DFT results

## BeRh2O4 (Pnma)
r²SCAN results
max. principal κL (300 K, BTE, r2SCAN): 74.92 W/(m K)
increase in κL from natural abundance to isotopically pure at 300 K in r2SCAN: 0.48 %

## FeW₅Ta₆ (No. 71)
r²SCAN results
heat of formation: -0.07 eV/atom

## Fe₂CuLi₃O₆ (No. 12)
Boltzmann equation in r²SCAN+U results
remark: without scattering by spins
r2SCAN+U Boltzmann-transport phonon thermal conductivity anisotropy factor (highest/lowest direction) at T = 300 K: 2.62
lattice thermal conductivity along the least conductive direction at 300 K (BTE, r2SCAN+U): 4.38 W/(m K)
mean phonon thermal conductivity κph at 300 K calculated using r2SCAN with a Hubbard U correction: 8.38 W/(m K)

## A15 Nb₃Ge (No. 223)
r²SCAN results
K0: 184 GPa

## SnCdCu₂Se₃S (No. 8)
Boltzmann equation in r²SCAN+rVV10 results
remark: without scattering by electrons
κ_lat anisotropy (most conductive over least conductive direction) at T = 300 K in r2SCAN with a dispersion correction: 1.22
smallest principal value of the lattice thermal conductivity tensor at 300 K from r²SCAN with van der Waals interactions: 4.23 W/(m K)
average lattice thermal conductivity at 300 K from the Boltzmann transport equation with r2SCAN: 4.72 W/(m K)

## Co₁₆Hf₆Si₇ (100) (No. 225)
r²SCAN results
surface energy per unit area: 2.54 J/m²

## Zr₂HfN₄ (No. 62)
r²SCAN results
K0: 186 GPa

## K₂SiN₂ (No. 72)
Boltzmann equation in r²SCAN results
relative coherence contribution to the lattice thermal conductivity at 300 K (BTE, r2SCAN): 4.33 %
ratio of maximum to minimum directional lattice thermal conductivity at 300 K from the Boltzmann transport equation with the r2SCAN functional: 15.06
κ_lat along the lowest-conductivity axis (T = 300 K, BTE, r²SCAN): 1.21 W/(m K)
mean relative phonon linewidth at 300 K (BTE, r2SCAN): 3.23 %
isotropic average of the lattice thermal conductivity at 300 K at the r2SCAN level: 6.98 W/(m K)